Calculated properties

Calculations on IrNi3Zn4 (Pmmm, no. 47) with r²SCAN yield an interband ε2 at 0.5 eV of 43, an interband ε2 at 0.75 eV of 33, an interband ε2 at 1 eV of 33, an interband ε2 at 1.25 eV of 28, an interband ε2 at 1.5 eV of 27 and an interband ε2 at 2 eV of 19. With r²SCAN, we obtain for Al2Mg3Zn9 (Immm, no. 71) an interband ε2 at 0.5 eV of 91, an interband ε2 at 0.75 eV of 91, an interband ε2 at 1 eV of 61, an interband ε2 at 1.25 eV of 42, an interband ε2 at 1.5 eV of 37 and an interband ε2 at 2 eV of 36.